Simulation summary

| Crystal | Case | Method | Remark | Result |
|---|---|---|---|---|
| silanol-terminated alpha-cristobalite SiO₂ (101) surface, 4.9 OH nm⁻², all single silanols | etch step (*O)3Si(OH) + HI(g) → (*O)3SiI + H2O(g) (HI replacing OH), surface area of 1.63 nm² per cell | HSE06-D3(BJ)//r2SCAN+rVV10 | r2SCAN+rVV10 missed its lab check on barriers | ΔE‡ relative to the adsorbed state 0.89 eV; energy of the TS referenced to the separated reactants 0.54 eV; reverse barrier from the adsorbed products 0.83 eV |
| otherwise H-covered Si(001)-2×1 | reaction SiH2Cl* + H* → SiH2* + HCl(g) (elimination from an adsorbed fragment; the group's Cl leaves with the other site's H, and its Si atom bonds to that site) at the two atoms of one dimer (Si-SiH2Cl and Si-H), 2.36 nm² cell | ωB97M-V//r2SCAN+rVV10 with a CCSD(T) cluster correction | not checked against measurements | activation barrier relative to the start of the reaction pathway 3.00 eV; reverse barrier from the adsorbed products 0.93 eV |